crystal; symmetry; case; method; remark; result
4H-SiC:Zn (P63mc, [Zn] = 3.0×10²¹ cm⁻³, 6.25% of Si sites); -; periodic array of neutral dopants, site beside 4 C (hexagonal), at the undoped r2SCAN lattice, site symmetry 3m, no spin-orbit coupling; r2SCAN; "not checked against measurements; another form is close in energy, and other methods may prefer it; its carriers are neither clearly free nor bound"; "magnetic moment per dopant 0.41 μB; magnetic moment on Zn 0.05 μB; magnetic moment on Zn's neighbors 0.20 μB"
Hf(NH2)I4(a) → Hf(NH2)I3(a) + I(a) on HfN(100)-Hf/N; -; -; RPBE//rev-vdW-DF2; -; activation barrier from the adsorbed reactant 0.28 eV
clean m-ZrO2(-111); -; C atom (bonded to 3 H and Ga, and to Zr of the surface) of intact adsorbed GaMe3, coverage 0.75 per nm²; HSE06 ΔSCF on r2SCAN+rVV10 geometries; its lab check passed, but had no case like this; core-level C 1s binding energy (from the vacuum level of the adsorbate-free surface, calibrated to one measured line) 288.58 eV
diamond-cubic Ge; Fd-3m; Pt on Ge's site, at the measured lattice, charge -1, spin 1/2, about Cs symmetry, nucleus: Ge with 4 Ge at 2.44 to 2.46 Å, 3.87 Å from the atom with the most spin, mean of 2 alike; PBEsol on HSE06 geometries; "not a gapped ground state in this method; sensitive to the k-mesh"; net spin on the atom (in its Voronoi cell) 0.012 electrons
amorphous indium gallium zinc oxide with an atomic ratio of In:Ga:Zn = 2:1:2; -; "O atom (bonded to 2 In and 2 Zn; 3.74 Å from the defect) at interstitial H (charge -1; as a hydroxyl; nearest metals Zn at 2.5 Å, In at 2.7 Å, In at 2.8 Å, In at 3.0 Å and Zn at 3.1 Å)"; r2SCAN; "such values missed their lab check; a learned potential made the glass; metals trap two of the electrons, and in HSE06 such forms are almost never as stable as charge +1; includes a lasting rearrangement of the glass"; "quadrupole coupling C_Q of ¹⁷O 2.64 MHz; field-gradient asymmetry η 0.84"
the reaction (CH3)3CNH2* → CH3C(CH2)(CH3)NH2* + H* on Ir(111) precovered with 7.8 CO per nm²; -; 1.03 nm² cell; harmonic transition-state theory on optB88-vdW//rev-vdW-DF2; "the same calculation in rev-vdW-DF2 missed its lab check on clean surfaces' barriers; the layer rearranges into a higher form than its reference, and a lower one may exist; may be too fast, as any rise to the separated fragments isn't counted"; "log10 of the forward rate constant in s⁻¹ (200 °C) -0.3; log10 of the forward rate constant in s⁻¹ (300 °C) 2.0; log10 of the forward rate constant in s⁻¹ (400 °C) 3.5; log10 of the reaction probability per collision from the gas (300 °C, if the layer doesn't block it) -8.8"
amorphous TiSi2O6; -; one HCl molecule, at one cell's bottleneck, in a ring of 3 Ti, 4 Si and 7 O atoms, centred 2.14 Å from the nearest atom of the undisturbed glass, closest contact H to O 1.67 Å; r2SCAN on r2SCAN+rVV10 geometries; "not checked against measurements; a learned potential made the glass; for the intact gas, which may also react with the glass"; "barrier to permeation (highest point of the easiest path through the glass, relative to the free gas) 1.32 eV; barrier to diffusion (highest point of the easiest path through the glass, relative to the lowest site) 1.57 eV"
orthorhombic antimony(III) selenide; -; Sn replacing Se, on the 4c site with 3 Sb neighbours at a mean 2.87 Å, in the growth that favours it most, with chemical potentials relative to the elements of -0.47 eV for Sn and -0.48 eV for Se; r2SCAN+rVV10 with HSE06 band edges; not checked against measurements; "formation energy with Fermi level at valence band top (charge +4) -1.05 eV; formation energy with Fermi level at valence band top (charge +3) -0.24 eV; formation energy with Fermi level at valence band top (charge +2) 0.12 eV; formation energy with Fermi level at valence band top (charge +1) 0.95 eV; formation energy with Fermi level at valence band top (charge 0) 1.31 eV; formation energy with Fermi level in mid gap 1.31 eV"
non-crystalline SiOₓ of composition x = 1.5 (Si44O66 cell); -; one NH3 molecule, at one cell's bottleneck, in a ring of 7 Si and 5 O atoms, centred 1.57 Å from the nearest atom of the undisturbed glass, closest contact H to O 1.80 Å; transition-state theory on r2SCAN+rVV10; "not checked against measurements; the glass is a bond-switching model; may hold only below about 10^3 Pa; for the intact gas, which may also react with the glass; a lower path may be missing; uncertain by an order of magnitude or more; a real film may be far more permeable"; log10 of the permeability in mol/(m s Pa) (that cell's, dilute gas, 25 °C) -32.8
β-Si3N4(0001) with 6.0 × 10¹⁴ NH2/cm² and 6.0 × 10¹⁴ NH/cm²; -; etch step (*N)2(*NH)SiCl + HF(g) → (*N)2(*NH)SiF + HCl(g) (HF replacing Cl), 1.50 nm² cell; HSE06-D3(BJ)//r2SCAN+rVV10; not checked against measurements; adsorption energy before reaction (negative if bound) -0.76 eV
gas-phase reaction MnCp(CO)2(NCMe) → MnCp(CO)(NCMe) + CO; -; NCMe: acetonitrile; a collision-limit estimate on PBE0-D3(BJ); not checked against measurements; log10 of an upper bound on the high-pressure rate constant in s⁻¹ (200 °C) 1.8
aqueous scission of the silicon–oxygen bond in SiF3-OSi(OH)3 (a molecular model for SiO2) by H3PO4 in the presence of H3O⁺; -; 3 further explicit waters, etchant at 1 mol/L, its parts already together, associative path; LC-ωPBE-D3(BJ)/SMD//B3LYP-D4; this method missed its lab check; "Gibbs energy of the reactant complex relative to the separated reactants (25 °C) 31.0 kJ/mol; Gibbs energy of the first intermediate relative to the separated reactants (adduct, 25 °C) 25.9 kJ/mol; Gibbs energy of the second transition state relative to the separated reactants (Si-O forms, 25 °C) 43.8 kJ/mol; Gibbs energy of the third intermediate relative to the separated reactants (adduct, 25 °C) 49.3 kJ/mol; Gibbs energy of the fourth transition state relative to the separated reactants (Si-O breaks, 25 °C) 58.4 kJ/mol"
bimolecular gas-phase abstraction step OH + Si(OCH3)4 → H2O + Si(OCH2)(OCH3)3; -; -; ωB97M-V//ωB97X-D3(BJ); -; "Eckart tunneling factor at the highest transition state (100 °C) 1; Eckart tunneling factor at the highest transition state (200 °C) 1; Eckart tunneling factor at the highest transition state (300 °C) 1; Eckart tunneling factor at the highest transition state (400 °C) 1"
Ni(EtCp)2 adsorbed on Al/Ni-terminated NiAl(110) precovered with 11.0 H per nm²; -; 1.64 nm² cell; RPBE//rev-vdW-DF2; the same calculation in rev-vdW-DF2 missed its lab check on clean surfaces; "adsorption energy (negative if bound) 0.27 eV; change in adsorption energy from the clean surface (positive if weaker) 0.10 eV"
GaF3(01-12) slab with one more GaF3 unit; -; reaction Ga(OCH3)* + F* + Si(CH3)3(OCH3)(g) → Ga(OCH3)2* + SiF(CH3)3(g) at the added Ga atom (originally bonded to 6 F), 2.01 nm² cell; rev-vdW-DF2//r2SCAN+rVV10; "not checked against measurements; a state may be metastable"; reaction energy of the ligand's uptake -0.73 eV
Ru(OH)4(H2O)2 + C3H4O4 = RuO(C3H2O4)(H2O)3 + 2 H2O (aqueous); -; ligand, in any protonation state: malonate; PBE0-D3(BJ)/SMD//B3LYP-D4 with 12 explicit outer waters; not checked against measurements, and ωB97M-V/SMD's mean absolute error on binding constants is 2.5 log units; log10 of the equilibrium constant at 25 °C 6.6